First-principles data

DFT (r2SCAN) gives Ce2CuRh5B2 (space group I4/mmm) a calculated bandgap energy of 0.00 eV.
In experiments on In2Te3 (α, cubic, F-43m), the band gap is 1.02 eV. HSE03 predicts that In2Te3 (space group P3m1, #156) has a calculated bandgap energy of 0.00 eV.